How well do first-principles methods describe P (Pm-3m)?

Bulk modulus
- calculated, optB88-vdW: 105.8 GPa
- calculated, DFT (LDA): 124.3 GPa
- calculated, HSE06+D3(BJ): 158.6 GPa
- calculated, r2SCAN+rVV10: 122 GPa
- calculated, r2SCAN+D3(BJ): 128.7 GPa
- calculated, rVV10: 101.7 GPa
- measured: 70.7 GPa (6-coordinate, high-pressure phase)